Computed values

When VZr2N2 (100) [C2/m, No. 12] (film 9.0 angstroms in thickness) is calculated with r²SCAN, the average nearest-neighbor distance ⟨dNN⟩ is 2.070 Å, the film thickness measured between the outermost atomic centers is 7.639 Å and the minimum interatomic distance is 1.997 Å.

When HfMgSb (001) [P4/nmm, No. 129] (film 22.0 angstroms in thickness) is calculated with r²SCAN, the average nearest-neighbor distance ⟨dNN⟩ is 2.968 Å, the film thickness measured between the outermost atomic centers is 19.31 Å and the minimum interatomic distance is 2.885 Å.

We ran r²SCAN on TiInTlF6 (010) [Cm, No. 8] (film 9.1 angstroms in thickness) and found that its average nearest-neighbor distance ⟨dNN⟩ is 2.025 Å, its film thickness measured between the outermost atomic centers is 8.817 Å and its minimum interatomic distance is 1.797 Å.

We ran GGA-PBEsol on Pd10Mn (001) [C2/m, No. 12] (film 11.8 angstroms in thickness) and found that its average nearest-neighbor distance ⟨dNN⟩ is 2.662 Å, its film thickness measured between the outermost atomic centers is 10.89 Å and its minimum interatomic distance is 2.557 Å.

When Al5Pd4Mn (110) [P4/mmm, No. 123] (film 8.5 angstroms in thickness) is calculated with r²SCAN, the average nearest-neighbor distance ⟨dNN⟩ is 2.582 Å, the film thickness measured between the outermost atomic centers is 6.543 Å and the minimum interatomic distance is 2.521 Å.

When In2PSb (010) [P2_1/m, No. 11] (film 11.0 angstroms in thickness) is calculated with r²SCAN, the average nearest-neighbor distance ⟨dNN⟩ is 2.773 Å, the film thickness measured between the outermost atomic centers is 8.901 Å and the minimum interatomic distance is 2.617 Å.

When Bi2In2CuAg (110) [F222, No. 22] (film 9.7 angstroms in thickness) is calculated with r²SCAN, the average nearest-neighbor distance ⟨dNN⟩ is 2.777 Å, the film thickness measured between the outermost atomic centers is 9.260 Å and the minimum interatomic distance is 2.702 Å.

We ran HSE on BiAgRb2Cl6 (100) [I4/m, No. 87] (film 14.6 angstroms in thickness) and found that its average nearest-neighbor distance ⟨dNN⟩ is 2.749 Å, its film thickness measured between the outermost atomic centers is 13.84 Å and its minimum interatomic distance is 2.445 Å.

We ran HSE on Mg2SeTe (110) [I-42d, No. 122] (film 13.1 angstroms in thickness) and found that its average nearest-neighbor distance ⟨dNN⟩ is 2.599 Å, its film thickness measured between the outermost atomic centers is 11.44 Å and its minimum interatomic distance is 2.490 Å.

We ran r²SCAN on SnNi2LaP (100) [P4/nmm, No. 129] (film 6.4 angstroms in thickness) and found that its average nearest-neighbor distance ⟨dNN⟩ is 2.471 Å, its film thickness measured between the outermost atomic centers is 4.567 Å and its minimum interatomic distance is 2.158 Å.

We ran HSE06+D3 on a sheet of CdHgAsBr [Pmma] (2 layers) and found that its average nearest-neighbor distance ⟨dNN⟩ is 2.591 Å, its thickness d from the bottommost to the topmost atom is 19.31 Å and its average spacing between neighboring layers is 9.790 Å.

We ran r²SCAN on the (100) surface of PtCu3 [I4/mmm] (3.7 Å film) and found that its average nearest-neighbor distance ⟨dNN⟩ is 2.517 Å, its film thickness measured between the outermost atomic centers is 1.985 Å and its minimum interatomic distance is 2.516 Å.